r2SCAN run on CrRh3Pt2 (Cmmm) finished: D(EF) with spin-orbit interaction = 1.19 per eV per atom, E_coh (SOC) = 5.06 eV per atom
r2SCAN run on intermetallic Zn₄Al (I4/m, #87) finished: wavelength of the dip in reflectivity = 520 nm, R at the reflectance dip = 71 %